First-principles data

r2SCAN+SOC run on TiRhCu (space group C2/c) finished: formation energy = -0.51 eV per atom
PBEsol run on Zn4P2IBr (space group I-4) finished: formation energy = -0.43 eV per atom
PET-OMAD-S (machine-learned potential) run on BaInAl (space group I4/mmm) finished: formation energy = -0.26 eV per atom
AM05+SOC run on MgScCu2 (space group P63/mmc) (remark: doubtful: it includes the strain energy of another functional's geometry) finished: formation energy = -0.15 eV per atom
r2SCAN run on CaNi2Si (space group R-3m) finished: formation energy = -0.54 eV per atom
optB88-vdW run on D019 WIr3 finished: formation energy = -0.35 eV per atom
r2SCAN run on Hf2PdSi2 (space group Immm) finished: formation energy = -0.89 eV per atom
r2SCAN run on Hf3NiN (space group Cmcm) finished: formation energy = -1.08 eV per atom
r2SCAN+rVV10 run on Cd5SSe3Te (space group R3m) (remark: doubtful: it includes the strain energy of another functional's geometry) finished: formation energy = -0.68 eV per atom
LDA run on 2H beta-GaSe, initial space group P63/mmc (remark: doubtful: it includes the strain energy of another functional's geometry) finished: formation energy = -0.56 eV per atom; vs observed: GaSe (phase not stated): formation enthalpy -35 kcal/mol (298 K, combustion calorimetry)
PBEsol run on BaTaBiO6 (space group P312) finished: formation energy = -2.20 eV per atom
PBEsol run on Sc4Sb3Se (space group Pm-3m) finished: formation energy = -1.14 eV per atom